Computed values

At the B3LYP-D4/C-PCM level, transition state 2 along the aqueous HF + H3O⁺ pathway cleaving Si-N in Si(NH2)3-NHSi(OH)3, a cluster representing silicon nitride (3 further explicit waters, etchant at 1 mol/L, its parts already together, associative path; at this point: Si-O forms) shows a modulus of the imaginary frequency ω$_{i}$ of 51 cm-1 and an angle between the incoming and leaving groups at the reaction center of 173 °.
At the RPBE ΔSCF on r²SCAN+rVV10 geometries level, an O atom (bonded to C, and to 3 Mo of the surface) of intact adsorbed 2,2,6,6-tetramethyl-3,5-heptanedione (enol) on adsorbate-free Mo (110) facet (at a coverage of 0.65/nm²) (remark: its lab check passed, but had no case like this) shows an O 1s core-level binding energy relative to E$_{F}$ (calibrated against one experimental peak) of 531.54 eV.
According to PBEsol on HSE06 geometries, S on O's site in monoclinic ZrO2 in P21/c (charge +3, spin 1/2, on the O site with 3 Zr at a mean 2.09 Å, about C1 symmetry, nucleus: O with 3 Zr at 2.11 to 2.27 Å and 1 S at 2.20 Å, 2.2 Å from the atom with the most spin) (remark: this charge is never the stable one) has an isotropic hyperfine parameter a for ¹⁷O of -19.2 MHz, an anisotropic part b of the ¹⁷O hyperfine interaction (A∥ = a$_{iso}$ + 2b) of -18.2 MHz, a C$_{Q}$(¹⁷O) of -3.10 MHz and a net spin within the atom's Voronoi cell of 0.117 electrons.
At the r2SCAN level, Ag on Zn's site next to Na on Zn's site in zinc-blende ZnS in F-43m (in its lowest form at each charge) (remark: not checked against measurements) shows a minimum principal component of the elastic dipole tensor for q = 0 (positive = expansive) of 3.4 eV, an intermediate eigenvalue of the elastic dipole tensor in charge state 0 (positive for lattice expansion) of 12.7 eV and a largest eigenvalue of the defect force-dipole tensor at charge 0 (positive when the defect expands the lattice) of 14.2 eV.
At the transition-state theory on r²SCAN+rVV10 level, the reaction O-Mn(C5H5)* + N2H4 → O-Mn(NHNH2)* + CpH (co-reactant's ligand exchange; following O-H* + MnCp2 → O-Mn(C5H5)* + CpH; the grafted Mn is bonded to one O and one OH of the surface) on α-cristobalite SiO2(101) with 4.9 single silanols per nm² (1.63 nm² cell) (remark: this method missed its lab check on barriers; the products lie above the transition state; the reference surface isn't in its lowest form) shows a log10 r (r in s⁻¹ per free site), from the gas phase at 1 Torr and 200 °C of 1.8, a log10 r (r in s⁻¹ per free site), from the gas phase at 1 Torr and 300 °C of 1.6, a log10 r (r in s⁻¹ per free site), from the gas phase at 1 Torr and 400 °C of 1.5, a log₁₀ of the first-order rate constant for reaction from the adsorbed state, in s⁻¹, at 100 °C of 0.2, a log₁₀ of the first-order rate constant for reaction from the adsorbed state, in s⁻¹, at 200 °C of 2.8 and a log₁₀ of the first-order rate constant for reaction from the adsorbed state, in s⁻¹, at 300 °C of 4.4.
At the PBEsol on HSE06 geometries level, Si on Hf's site next to Zr on Hf's site in HfO2 in Pca21 (charge -1, spin 1/2, about C1 symmetry, nucleus: O with 1 Si at 1.71 Å and 2 Hf at 2.11 to 2.23 Å, 1.71 Å from the atom with the most spin) (remark: the electron may be partly the host's own) shows an isotropic hyperfine parameter a for ¹⁷O of -49.2 MHz, an anisotropic part b of the ¹⁷O hyperfine interaction (A∥ = a$_{iso}$ + 2b) of -7.10 MHz, a C$_{Q}$(¹⁷O) of 3.06 MHz and a net spin within the atom's Voronoi cell of 0.048 electrons.
At the rev-vdW-DF2 level, the band of the skeletal bend at Mo bonded to Cl and three O (mixed with the skeletal bend at In bonded to six O; one mode per cell) at the reacting site after the step MoO2Cl2 → MoO2Cl* + Cl* on bare C-type (bixbyite) In$_{2}$O$_{3}$(111) (computational cell 1.8 nm² in area) (remark: not checked against measurements; other bonds also changed, which the equation doesn't show; the product may have lower forms) shows an IR intensity per cell with the field normal to the surface of 0.2 km/mol.
At the r²SCAN-D4/SMD//B3LYP-D4 level, the aqueous cleavage of the Si-Si bond of Si(SiH3)(OH)2-SiH3 (a cluster model of silicon) by water (1 further explicit water, in pure water, associative path) (remark: this method missed its lab check; the change with temperature is unreliable) shows a log10 of the Eyring rate constant per bond (s⁻¹) in pure water at 80 °C of -4.1 and a log10 of the Eyring rate constant per bond (s⁻¹) in pure water at 160 °C of -2.2.
At the RPBE level, orthorhombic nickel germanide in Pnma, orthorhombic (isostructural with MnP, axes chosen so that b < a < c, pulled parallel to [001], only the axial stress nonzero) shows a true tensile stress σ at ε = 10.6% of 6.45 GPa, a true tensile stress σ at ε = 11.2% of 1.54 GPa and a true tensile stress σ at ε = 12.5% of 2.26 GPa.
At the rev-vdW-DF2 level, Ru(cyclo[CH2CHCHCHCHCH]) adsorbed on Ru/Si-terminated CsCl-type RuSi(110) precovered with 14.4 Si per nm² (slab area 0.97 × 10⁻¹⁴ cm² per cell) shows a q$_{ads}$ (Bader) of -0.37 e, a work function shift upon adsorption of -0.67 eV and an upper end of the adsorbate's harmonic vibrational spectrum of 3101 cm-1.
According to HSE06-D3(BJ)//r²SCAN+rVV10 with a ωB97M-V cluster correction, the etch step (*Ge)2(*GeH)Ge(OH) + HF(g) → (*Ge)2GeF(OH) + *GeH2 (HF breaking the Ge-Ge dimer bond) on (2×1)-reconstructed Ge(100) surface with one OH/H pair on every dimer and all OH on the same side of the row (at the Ge initially bonded to O at 1.80 Å and to Ge at 2.44, 2.45 and 2.51 Å, breaking its 2.51 Å bond, 1.28 nm² cell) (remark: not checked against measurements) has a reactant adsorption energy (negative if bound) of -0.72 eV and a ΔE (separated reactants → product) of -0.59 eV.
According to transition-state theory on PBEsol, one Hf adatom at the triangular-microfaceted B step of the Rh(111) surface (remark: the same calculation in r2SCAN+rVV10 missed its lab check on barriers) has a hopping rate per path for step descent at 25 °C of 5e-07 s⁻¹, a hopping rate per path for step descent at 100 °C of 0.0026 s⁻¹, a hopping rate per path for step descent at 250 °C of 47 s⁻¹ and a hopping rate per path for step descent at 400 °C of 11000 s⁻¹.
At the HSE06 on r²SCAN+rVV10 geometries level, ZnO:Li (layered hexagonal, planarity enforced, Li = 4.17% of cations, compensating V_O = 2.08% of O sites) (0 GPa, Zn$_{46}$Li$_{2}$O$_{47}$ quasirandom supercell, single configuration) (remark: this method missed its lab check) shows a calculated band gap (counting any defect levels) of 2.52 eV.
According to r²SCAN+rVV10, cleavage fracture on (001) planes in tetragonal tin monoxide in P4/nmm, tetragonal (litharge-type (tetragonal PbO) lattice, symmetric Sn termination, cut across an interplanar spacing of 2.48 Å) has a constrained (uniaxial-strain) modulus M normal to the plane of 29 GPa.
At the ωB97M-V/C-PCM//B3LYP-D4 level, SiHF$_{2}$-SiH$_{3}$ + CH3CO3H + HF in water, oxidation at the Si-Si bond (cluster model of silicon) (3 additional explicit water molecules, 1 M preassociated etchant, stepwise oxidation) (remark: this method missed its lab check) shows a G$_{rel}$ of the reactant complex (RC) at 25 °C, with the infinitely separated reactants set to zero of 20.3 kJ mol⁻¹, a Gibbs energy change at 25 °C on going from the separated reactants to transition state 1 (Si-O formation accompanied by 3 H transfers) of 42.3 kJ mol⁻¹, a free energy of the adduct intermediate relative to the isolated reactants at 25 °C of 42.2 kJ mol⁻¹, a ΔG(TS2) vs. separated reactants (Si–O formation, Si–Si and O–O scission, H transfer, 25 °C) of 64.8 kJ mol⁻¹ and a G(product complex) − G(separated reactants) at 25 °C of -539.6 kJ mol⁻¹.
According to HISS, Ti$_\text{La}$ in hexagonal lanthana in P$\bar{3}$m1, trigonal (spin magnetic moments of 0 and 1 μB in charge states +1 and 0, respectively) (remark: the host also self-traps holes; such barriers missed their lab check, and real ones can be far lower) has a classical barrier to hole trapping by the defect in charge state 0, from configuration-coordinate curves of 1.27 eV and a hole capture barrier from Marcus theory (initial charge state 0) of 1.07 eV.
According to rev-vdW-DF2, the band of the antisymmetric deformation of SiH3 bonded to Sn (2 modes per cell) at the reacting site after the step SiH4(g) → SiH3* + H* (at the two atoms of one dimer (bare Si and bare Sn)) on bare silicon (001) surface with a 2×1 reconstruction (computational cell 2.4 nm² in area) (remark: not checked against measurements; the product may have lower forms) has an IR intensity per cell with the field normal to the surface of 7.0 km/mol.
At the G0W0 from r²SCAN + r²SCAN relaxation energies level, Re$_\text{Zn}$ in cubic MgZn$_{3}$Se$_{4}$ in P$\bar{4}$3m, cubic (ordered alloy) (remark: spin-orbit coupling matters here, and is left out; less sure for a partly filled d or f shell; the host's gap may be too narrow; not converged with the cell's size; not checked against measurements) shows a (+2/+1) level relative to the valence band maximum of 1.10 eV.
At the HISS level, a substitutional vanadium impurity at the zinc site in zinc oxide (spin magnetic moments of 1 and 2 μB in charge states +2 and +1, respectively) (remark: such values missed their lab check) shows a relaxation energy in charge state +2, from the equilibrium geometry of charge state +1 of 1.25 eV, a Huang–Rhys factor for lattice relaxation after the charge-state change +1 → +2, evaluated in charge state +2 of 21, an effective mode energy in charge state +2, one-dimensional +2/+1 configuration coordinate of 57 meV, a relaxation energy in charge state +1, from the equilibrium geometry of charge state +2 of 1.31 eV, a Huang–Rhys factor for lattice relaxation after the charge-state change +2 → +1, evaluated in charge state +1 of 23 and an effective mode energy in charge state +1, one-dimensional +2/+1 configuration coordinate of 54 meV.
According to r²SCAN+rVV10, polar orthorhombic (Pca21) ZrO2 with Be on 3.12% of the cation sites and compensating vacancies on 1.56% of the O sites ((111) film at 0% biaxial strain, one quasi-random Zr31BeO63 cell, uniform polarization reversal with oxygen crossing the cation planes, through Pbcm) has an average anion displacement relative to the cations of 0.746 Å and a path-averaged dynamical charge of the anion of -2.02 e.
According to ωB97M(2) with measured sublimation enthalpies, the reaction Co(iPr-amd)2(g) + 3/2 chd(g) → Co(s) + 21/2 C2H4(g) + 4 HCN(g) (chd: 1,3-cyclohexadiene, iPr-amd: N,N'-diisopropylacetamidinate) (remark: the same calculation in ωB97M-V missed its lab check) has a heat of reaction at 298 K (ΔH) of 11.33 eV.
At the r²SCAN+rVV10 with HSE06 band edges level, Gd$_\text{Al}$ in cubic Al$_{4}$Sb$_{3}$As in P$\bar{4}$3m, cubic (ordered alloy, under the most favorable growth conditions for the defect, Δμ_Gd = -2.43 eV and Δμ_Al = 0 eV relative to the elemental phases) (remark: the guest's 4f shell is frozen; not checked against measurements) shows a formation energy at the VBM for charge state 0 of 2.16 eV and a formation energy with the Fermi level at midgap of 2.16 eV.
At the r2SCAN level, bcc W Σ5 (310)[001] symmetrical tilt grain boundary with Re impurity (substitutional at the most compressed W site, one solute per 0.79 nm²) (remark: this method missed its lab check) shows a dopant or impurity segregation energy, bulk W substitutional site as zero (negative if trapped) of -0.10 eV.
According to r2SCAN, an O atom (bonded to 3 In and 1 Ga; to 2 In and 1 Ga without the defect; 3.06 Å from the defect) at an O vacancy (charge 0; the missing O was bonded to 2 In, 1 Ga and 1 Zn; nearest metals Ga at 1.4 Å, In at 2.0 Å, In at 2.2 Å, Zn at 2.6 Å and Ga at 3.2 Å) in non-crystalline In–Ga–Zn oxide with [In]:[Ga]:[Zn] = 3:1:1 (remark: such values missed their lab check; a learned potential made the glass; it may ionize in a larger cell) has a ¹⁷O quadrupole coupling constant (C_Q) of 3.26 MHz and an electric field gradient asymmetry parameter of 0.20.
According to r2SCAN, an In atom (bonded to 6 O; 3.92 Å from the defect) at an O vacancy (charge 0; the missing O was bonded to 3 In; nearest metals In at 1.7 Å, In at 1.8 Å, In at 2.1 Å, In at 3.5 Å and In at 3.8 Å) in In-Zn-O in the amorphous phase (In:Zn at. ratio 5:1) (remark: such values missed their lab check, which had only other elements; a learned potential made the glass; it may ionize in a larger cell) has a nuclear quadrupole interaction constant C_Q(¹¹⁵In) of 185 MHz and an electric field gradient asymmetry parameter of 0.89.
At the r²SCAN+rVV10 level, silicon-doped Hf$_{0.25}$Zr$_{0.75}$O$_{2}$ in the polar Pca2_1 phase, Si on 6.25% of cation sites (zero pressure, single Zr$_{23}$Hf$_{7}$Si$_{2}$O$_{64}$ SQS realization, uniform (no nucleation or domain walls) switching through the tetragonal phase) (remark: this method missed its lab check; a more distorted form of the stress-free polar phase is lower; the path passes a structure below both polar states; real films switch at far lower fields) shows an ideal coercive field from the steepest point of the switching energy profile, forward of 11.5 MV/cm and a backward intrinsic coercive field (maximum-slope estimate from the switching path) of 10.1 MV/cm.
At the DD-PBE0 on HSE06 geometries level, a P$_\text{Si}$-Y$_\text{Zr}$ pair in zircon-type ZrSiO$_{4}$ (charge +1, spin 1/2, about Cs symmetry, nucleus: O with 1 Si at 1.69 Å, 1 Zr at 2.28 Å and 1 Y at 2.50 Å, with the most spin) shows an isotropic hyperfine parameter a for ¹⁷O of -46.2 MHz, an anisotropic part b of the ¹⁷O hyperfine interaction (A∥ = a$_{iso}$ + 2b) of -115 MHz, a C$_{Q}$(¹⁷O) of -12.8 MHz and a net spin within the atom's Voronoi cell of 0.756 electrons.
According to r²SCAN with HSE06 band edges, Sr on Al's site in Ga3AlP4 in P-43m (an ordered alloy) (remark: this method missed its lab check on levels) has a 0–0 transition energy for electron capture starting from charge state 0 of 1.54 eV, an E$_{rel}$ (e⁻ capture at q = 0) of 0.29 eV, a mean phonon energy ħω for electron capture at q = 0 of 17 meV, a lower limit of the Huang-Rhys parameter for electron capture at q = 0 of 17.1, a classical barrier for electron capture by multiphonon emission at a center of charge 0 of 1.33 eV and a FWHM at 300 K of the luminescence from electron capture by a centre of charge 0 of 0.29 eV.
At the ωB97M-V/SMD//B3LYP-D4 level, HF attack on a Ge(SiH$_{3}$)(OH)$_{2}$-SiH$_{3}$ cluster representing SiGe with Ge–Si bond rupture in aqueous medium (4 more waters included explicitly, 1 mol dm⁻³ etchant, proceeds directly with no adduct) (remark: this method missed its lab check; ωB97M-V's barriers for Ge and SiGe are far above those from measured etch rates) shows a gas-phase electronic component of the free-energy barrier at 25 °C of 73.9 kJ mol⁻¹, a continuum solvation contribution to the Gibbs energy of activation at 25 °C of 22.3 kJ mol⁻¹, a zero-point energy contribution to the Gibbs free energy of activation at 25 °C of -7.2 kJ mol⁻¹, a ΔH$_{therm}$ contribution to ΔG‡(25 °C) of -2.8 kJ mol⁻¹ and an activation entropy term −TΔS‡ at 25 °C of 60.9 kJ mol⁻¹.
According to TASK on r²SCAN geometries, cubic BN (F-43m) with O on 3.12% of the N sites (2.7×10²¹ cm⁻³) (periodic array of neutral dopants, at the undoped r2SCAN lattice, no spin-orbit coupling) (remark: not checked against measurements; the mass is rough, as the band is strongly mixed) has a band velocity at the Fermi surface normalized to the undoped band's (corrected for the dopant array's band folding) of 0.97.
According to PBEsol, the band of the antisymmetric Mg-O stretch of O bonded to Hf and three Mg (one mode per cell) at the reacting site after the step O-H* + Hf(NMe2)4 → O-Hf(NMe2)3* + HNMe2 on MgO(111) surface carrying 13.1 bridging OH groups per nm² (computational cell 0.9 nm² in area) (remark: such values missed their lab check in r2SCAN+rVV10; the product may have lower forms; less sure, as it couples to atoms that were held) has a ν̃_harm of 487 cm-1.
At the LAK on r²SCAN geometries level, an O atom (neighbours Zn at 1.95 Å (which has 4 O), Zn at 2.04 Å (3 O), Zn at 2.05 Å (4 O), In at 2.14 Å (5 O); 2.53 Å from the defect) at an O vacancy holding one H (charge +1; as H on metal; the missing O was bonded to 1 In and 3 Zn; nearest metals Zn at 1.8 Å, Zn at 1.8 Å, Zn at 2.0 Å, In at 2.4 Å and Ga at 3.6 Å) in non-crystalline In–Ga–Zn oxide with [In]:[Ga]:[Zn] = 1:1:4 (remark: such values missed their lab check; a learned potential made the glass) shows a ¹⁷O quadrupole coupling constant (C_Q) of -2.16 MHz and an electric field gradient asymmetry parameter of 0.68.